First-principles data

Within DFT-PBEsol, ZrPdAuAl (space group Imm2) is found to have a volume of 17 A^3/atom.
Within DD-r²SCANH, Cd4SSe3 (space group I-42m) is found to have a computed electronic band gap of 2.0 eV.
Within DFT-r2SCAN, LaPd4Zn (space group F-43m) is found to have a D(E) averaged from about 0.2 eV below to about 0.2 eV above E_F of 0.390 states/eV per atom, an isotropically averaged Drude plasma energy of 3.924 eV and a mean ρ_0 × λ over crystal directions of 16.39 10⁻¹⁶ Ω m².
Within DFT-HSE06, La3FeBi (space group R3m) (-2% biaxial strain in the (0001) plane) is found to have a volume of 28 A^3/atom.
Within DFT (LDA), BaMg2Sb2 (space group I4/mmm) is found to have a computed electronic band gap of 0.2 eV.
Within r²SCANh, MgGaTlSe2Te2 (space group C2) ([001]–[010] shear strain: +1.5%) is found to have a computed lowest direct band-gap energy E_dir of 1.360 eV.
Within DFT-r2SCAN, SrLi2SiTe4 (space group I-42m) is found to have a lowest optical phonon frequency at Γ (imaginary shown as negative) of 52.74 cm^-1.
scandium aluminate (space group Pm-3m) was studied in GW (G0W0 from HSE06), where its computed lowest direct band-gap energy E_dir equals 4.559 eV.
Mo2WSe6 (space group Cm) (under an applied pressure of 1 GPa) was studied in rVV10, where its lowest optical phonon frequency at Γ (imaginary shown as negative) equals 107.4 cm^-1.
Li3InAl2Te6 (space group I-4) was studied in DFT-PBEsol, where its bulk elastic modulus equals 28 GPa.
Mg2CdZn3S6 (space group P3m1) was studied in MACE-MPA-0+D3(BJ) (machine-learned potential), where its bulk elastic modulus equals 66 GPa.
Within DFT-PBEsol, KAgZn3S4 (space group Cm) (remark: doubtful) is found to have a mean clamped-ion dielectric constant of 5.972 and an isotropically averaged refractive index n(λ → ∞) of 2.444.